Simulation summary

With r2SCAN+rVV10, we obtain for H2Te (P2_1/m) a states at the Fermi level per eV per atom of its element (H 1s) of 0.001, a states at the Fermi level per eV per atom of its element (Te 5s) of 0.026 and a states at the Fermi level per eV per atom of its element (Te 5p) of 0.37.
With r2SCAN, we obtain for SrMn2Pt3 (P6/mmm) a states at the Fermi level per eV per atom of its element (Sr 4d) of 0.56, a states at the Fermi level per eV per atom of its element (Mn 3d) of 0.38 and a states at the Fermi level per eV per atom of its element (Pt 5d) of 0.24.